Computed values

* β-Si3N4(0001) slab with 6.0 NH2 and 6.0 NH surface sites per nm², reaction N-H* + GeH4 → N-GeH3* + H2 (first ligand exchange), simulation box cross-sectional area: 1.50 nm2: transition-state theory on RPBE//r2SCAN+rVV10 (remark: r2SCAN+rVV10 missed its lab check on barriers) log10 of the rate of crossing the barrier in s⁻¹ (from the gas at 1 Torr, per free site, 100 °C) -28.2, log10 of the rate of crossing the barrier in s⁻¹ (from the gas at 1 Torr, per free site, 200 °C) -21.8, log10 of the rate of crossing the barrier in s⁻¹ (from the gas at 1 Torr, per free site, 300 °C) -17.6, log10 of the rate of crossing the barrier in s⁻¹ (from the gas at 1 Torr, per free site, 400 °C) -14.6
* otherwise clean GaN(11-20), reaction H2O(g) + C2H5* → OH* + C2H6(g) (exchange with a surface group; the molecule's H atom bonds to the surface group's C atom, and the rest of the molecule stays on the surface) at a surface Ga atom, a neighbouring N bears H, 1.14 nm² cell: transition-state theory on r2SCAN+rVV10 (remark: not checked against measurements) log10 of the rate of crossing the barrier in s⁻¹ (from the gas at 1 Torr, per free site, 700 °C) 3.5, log10 of the rate of crossing the barrier in s⁻¹ (from the gas at 1 Torr, per free site, 900 °C) 3.4, log10 of the rate of crossing the barrier in s⁻¹ (from the gas at 1 Torr, per free site, 1100 °C) 3.3, log10 of the rate constant of crossing the barrier in s⁻¹ (from the adsorbed state, 700 °C) 6.9, log10 of the rate constant of crossing the barrier in s⁻¹ (from the adsorbed state, 900 °C) 8.0, log10 of the rate constant of crossing the barrier in s⁻¹ (from the adsorbed state, 1100 °C) 8.8
* otherwise bare InN(11-20), reaction NH3(g) + CH3* → NH2* + CH4(g) (exchange with a surface group; the molecule's H atom bonds to the surface group's C atom, and the rest of the molecule stays on the surface) at a surface In atom, N-H at a neighbouring site, 1.40 nm² periodic surface cell: transition-state theory on rev-vdW-DF2//r2SCAN+rVV10 (remark: not checked against measurements) log10 of the rate of crossing the barrier in s⁻¹ (from the gas at 1 Torr, per free site, 400 °C) 0.1, log10 of the rate of crossing the barrier in s⁻¹ (from the gas at 1 Torr, per free site, 550 °C) 0.4, log10 of the rate of crossing the barrier in s⁻¹ (from the gas at 1 Torr, per free site, 700 °C) 0.7, log10 of the rate constant of crossing the barrier in s⁻¹ (from the adsorbed state, 400 °C) 1.3, log10 of the rate constant of crossing the barrier in s⁻¹ (from the adsorbed state, 550 °C) 3.4, log10 of the rate constant of crossing the barrier in s⁻¹ (from the adsorbed state, 700 °C) 4.8
* zb-ZnS(110), bare, etch step COF2(g) → COF (on 1 S) + F (on 1 Zn) (COF2 breaking its C-F bond), periodic surface cell, 1.22 nm² in area: transition-state theory on HSE06-D3(BJ)//r2SCAN+rVV10 (remark: not checked against measurements; a lower path may exist) log10 of the rate of crossing the barrier in s⁻¹ (from the gas at 1 Torr, per free site, 25 °C) -10.6, log10 of the rate of crossing the barrier in s⁻¹ (from the gas at 1 Torr, per free site, 250 °C) -5.6, log10 of the rate of crossing the barrier in s⁻¹ (from the gas at 1 Torr, per free site, 600 °C) -2.8, log10 of the rate constant of crossing the barrier in s⁻¹ (from the adsorbed state, 25 °C) -6.9, log10 of the rate constant of crossing the barrier in s⁻¹ (from the adsorbed state, 250 °C) 1.2, log10 of the rate constant of crossing the barrier in s⁻¹ (from the adsorbed state, 600 °C) 5.5